Calculated properties

- In3Rh2Ni (No. 164): r2SCAN E_f -0.4 eV atom⁻¹
- NbOIBr (No. 5): r²SCAN+rVV10 mh* (∥ c) 1.6 m_0, mh* (⊥ bc plane) 4.1 m_0, hole effective mass along b 38 m_0
- Pb2PdEu (No. 63), 151Eu Mössbauer spectroscopy: r2SCAN Eu isomer shift δ (vs. EuF3) -10.5 mm/s, e²qQ for Eu -8.08 mm/s, Vzz(Eu) -6.43 ×10²¹ V/m², asymmetry parameter of the electric field gradient at Eu 0.48
- Sn2Au2Sr (No. 139): r2SCAN Vzz(Sr) -0.48 ×10²¹ V/m², asymmetry parameter of the electric field gradient at Sr 0.00, magnitude of CQ(Sr) 3.50 MHz, frequency of the uppermost Sr NQR line 0.584 MHz, Vzz(Sn) 6.34 ×10²¹ V/m², asymmetry parameter of the electric field gradient at Sn 0.00
- Ga2ZnPdIr2Zr3 (No. 38): r2SCAN magnitude of CQ(Zn) 8.37 MHz, frequency of the uppermost Zn NQR line 2.38 MHz, Vzz(Ga) 4.12 ×10²¹ V/m², asymmetry parameter of the electric field gradient at Ga 0.61, magnitude of CQ(Ga) 17.0 MHz, frequency of the uppermost Ga NQR line 9.02 MHz
- BeCu4Hf (No. 160): r2SCAN unscreened free-carrier plasma energy ħω_p 1.89 eV, lowest plasmon energy 16.49 eV, interband transition threshold 0.49 eV, plasmonic quality factor −ε1/ε2 at 633 nm 0.47, fraction of incident sunlight absorbed by an opaque specimen 35 %, VLT (10 nm film) 16 %
- C3HO6Tb (No. 62): r²SCAN+rVV10 shifted to the HSE06 gap n∞ 1.71, ε_inf 2.91, n at 589 nm 1.73, static electronic birefringence 0.020, optical anisotropy Δn (589 nm) 0.025, Vd 49
- InAuCa (No. 194): r2SCAN Ca 3d partial density of states at the Fermi level per eV per Ca atom 0.36, Au 5d partial density of states at the Fermi level per eV per Au atom 0.073, In 5s partial density of states at the Fermi level per eV per In atom 0.031, In 5p partial density of states at the Fermi level per eV per In atom 0.65
- Rh3Lu5 (No. 193): r2SCAN Vzz(Rh) -7.49 ×10²¹ V/m², asymmetry parameter of the electric field gradient at Rh 0.18
- CaAu2Zn5 (Immm): r2SCAN density of states at the Fermi level with spin-orbit coupling 0.35 per eV per atom
- α-Ce (Fm-3m): r2SCAN volume-specific absorption cross-section σ_abs/V of a small sphere in H₂O (400–700 nm) 6.9 μm²/μm³, volume-specific absorption cross-section σ_abs/V of a small sphere in H₂O (700–1350 nm) 2.3 μm²/μm³
- Pd3Y2Ca (No. 123): r2SCAN average QTAIM atomic volume of Ca 14.3 Å³, average QTAIM atomic volume of Y 15.2 Å³, average QTAIM atomic volume of Pd 28.4 Å³
- Ti2V2Zn (I4/mmm): r2SCAN free-carrier plasma frequency 2.95 eV, r.m.s. Fermi speed 2.20 ×10⁵ m/s, resistivity–mean free path product (ρλ) 13.2 ×10⁻¹⁶ Ω m², smallest principal plasma frequency 2.02 eV, maximum plasma energy ħω_p 3.32 eV, ρλ product along the best axis 10.3 ×10⁻¹⁶ Ω m²
- La3Al4 (Cmcm): r2SCAN La 5d PDOS per atom integrated over occupied states 2.2, occupied La 5d band center relative to the Fermi level -1.44 eV, La 4f PDOS per atom integrated over occupied states 0.1, occupied La 4f band center relative to the Fermi level -1.04 eV, Al 3p PDOS per atom integrated over occupied states 2.2, occupied Al 3p band center relative to the Fermi level -2.13 eV
- Co2Sc3Si3 (No. 63): r2SCAN logarithmic volume derivative of the magnetic moment 3.02, bulk modulus 126 GPa
- NpRb3F6 (No. 5): r2SCAN magnitude of the Np spin magnetic moment with spin-orbit coupling 3.27 μ_B, total spin magnetic moment with spin-orbit coupling 3.88 μB per formula unit
- CuNi2Ti3 (No. 65): r2SCAN Ti–Ni nearest-neighbor distance 2.46 Å, Ti–Cu nearest-neighbor distance 2.60 Å
- CoTlKI4 (No. 11): r²SCAN+U+rVV10 occupied Co 3d band centre relative to the VBM -3.52 eV, I 5p PDOS per atom integrated over occupied states 5.5, occupied I 5p band centre relative to the VBM -1.22 eV
- Y2B3C (No. 25): r2SCAN Y 4d PDOS per atom integrated over occupied states 2.1, occupied Y 4d band center relative to the Fermi level -3.04 eV, B 2p PDOS per atom integrated over occupied states 2.4, occupied B 2p band center relative to the Fermi level -3.81 eV, C 2p PDOS per atom integrated over occupied states 3.2, occupied C 2p band center relative to the Fermi level -4.64 eV
- GaZn2MgLa4 (No. 166): r2SCAN Vzz(Mg) -0.25 ×10²¹ V/m², asymmetry parameter of the electric field gradient at Mg 0.00, magnitude of CQ(Mg) 1.19 MHz, frequency of the uppermost Mg NQR line 0.357 MHz, Vzz(Zn) 0.38 ×10²¹ V/m², asymmetry parameter of the electric field gradient at Zn 0.00
- ordered Ga0.5Al0.5S (No. 15): r²SCAN+rVV10 effective mass mn* for electrons 9° away from [101] 0.34 m_0, electron m* (∥ b) 0.62 m_0, effective mass mn* for electrons 11° away from [10−1] 0.88 m_0
- LiAsF6·H2O (No. 74): r2SCAN H–O nearest-neighbor distance 0.97 Å, As–F nearest-neighbor distance 1.73 Å, Li–F nearest-neighbor distance 2.03 Å
- In5Ag6La3 (No. 71): r2SCAN worst-axis resistivity scaling figure of merit ρ0 × λ 25.8 ×10⁻¹⁶ Ω m²
- Ta2Sr3O8 (No. 15): r2SCAN Vzz(Ta) 17.7 ×10²¹ V/m², asymmetry parameter of the electric field gradient at Ta 0.95, magnitude of CQ(Ta) 1358 MHz, frequency of the uppermost Ta NQR line 263 MHz